Calculated properties

Q: What does r²SCAN give for hexagonal Sc₂AlB₆ (No. 191)?
A: The total magnetic moment per atom is 0.00 μB per atom.

Task: estimate the r²SCAN result for tetragonal Ba₂O(O₂) (No. 99).
Answer: total magnetic moment per atom 0.00 μB per atom

Q: What does r²SCAN give for orthorhombic Ni₃Be₂Si₄ (No. 58)?
A: The total magnetic moment per atom is 0.00 μB per atom.

Q: What does r2SCAN+U give for NiF (Cmmm)?
A: The total magnetic moment per atom is 0.00 μB per atom.